Compound, Symmetry, Case, Theory, Remark, Result
MoRuSi, "P6̄2m, No. 189", -, PBE, -, unit-cell edge length a 6.194 Å; lattice constant c 3.847 Å; density 8.772 g/cm³; average distance from each atom to its closest neighbor 2.460 Å
Ti2Nb2CoRu3, Fmmm, -2.25% biaxial strain in the (100) plane, PBEsol, doubtful, unit-cell edge length a 6.359 Å; length of lattice vector b 8.457 Å; lattice constant c 8.530 Å; density 9.320 g/cm³; average distance from each atom to its closest neighbor 2.645 Å; distance from niobium to the closest atom in its first coordination shell 2.645 Å